Calculated properties

Mn5O8 in C2/m by r²SCAN => ρ 5.00 g/cm^3, energy relative to competing phases -13 meV per atom, cohesive energy of the solid 5.06 eV/atom [measured: density 4.85 g/cm³ (monoclinic, 293 K)]
MnF2 in Fd-3m by r2SCAN+U => ρ 1.60 g/cm^3 [measured: MnF2 (P42/mnm): density 3.98 g/cm³ (given as specific gravity)]
NbPtIn in P6̄2m by r²SCAN => ρ 12.50 g/cm^3, energy relative to competing phases 203 meV per atom, cohesive energy of the solid 5.19 eV/atom, electronic DOS g(EF) 0.77 per eV per atom
Mg₂MnWO₆ in R3 by r2SCAN+U => ρ 5.86 g/cm^3, energy relative to competing phases 17 meV per atom
NiPdF₆ in Fm3̄m by r2SCAN+U => ρ 3.96 g/cm^3, energy relative to competing phases 91 meV per atom
CoBe₃ in Fm3̄m by r²SCAN => ρ 4.35 g/cm^3, energy relative to competing phases 86 meV per atom, cohesive energy of the solid 4.17 eV/atom, electronic DOS g(EF) 0.41 per eV per atom
A15 Ti₃Hg by r²SCAN => ρ 8.28 g/cm^3, electronic DOS g(EF) 0.82 per eV per atom
TlAg₄VO₄ in F4̄3m by r2SCAN+rVV10 => ρ 7.67 g/cm^3, cohesive energy of the solid 4.20 eV/atom
KMo₂N₂F₅ in I4/mmm by r2SCAN+rVV10 => ρ 4.38 g/cm^3, energy relative to competing phases 202 meV per atom, cohesive energy of the solid 4.67 eV/atom
La₃WO₆(BO₃) in P6₃ by r²SCAN => ρ 6.60 g/cm^3, energy relative to competing phases -17 meV per atom, cohesive energy of the solid 7.00 eV/atom
RbInSn₂Se₆ in P1 by r2SCAN+rVV10 => ρ 4.84 g/cm^3, energy relative to competing phases 7 meV per atom, cohesive energy of the solid 3.37 eV/atom [measured: RbInSn2Se6 (trigonal): density 4.832 g/cm³ (X-ray density)]
YbAgSb in Pnma by PBE => ρ 9.00 g/cm^3, energy relative to competing phases -41 meV per atom, cohesive energy of the solid 2.96 eV/atom, electronic DOS g(EF) 0.39 per eV per atom